Computed values

According to r2SCAN+rVV10, a single Co adatom on the Ru(0001) surface whose outermost layer is one-quarter Cu (remark: the slab's magnetism may be an artefact; the added element's arrangement is assumed) has a distance to the nearest Ru atom (at its lowest site) of 2.38 Å, a height above the clean surface's outermost atom (at its lowest site) of 1.60 Å, a Bader charge (at its lowest site) of 0.18 e and a magnitude of its Hirshfeld spin moment (at its lowest site) of 2.25 μB.